First-principles data

Task: estimate the DLPNO-CCSD(T)/CBS//B3LYP-D4 plus ωB97M-V/SMD solvation result for Si-N bond breaking by acid hydrolysis (H$_3$O⁺ in water, Si3N4 cluster model Si(NH$_2$)$_2$(OH)-NH$_2$) (associative pathway, 3 additional explicit waters, etchant concentration 1 mol/L) (remark: this method missed its lab check).
Answer: ΔG(IM2) relative to isolated reactants (adduct, T = 25 °C) 0.1 kJ mol⁻¹, Int3 adduct free energy vs. free reactants (25 °C) -84.9 kJ mol⁻¹ and Gibbs free energy of the fourth transition state (Si-N bond cleavage) relative to the separated reactants at 25 °C -47.5 kJ mol⁻¹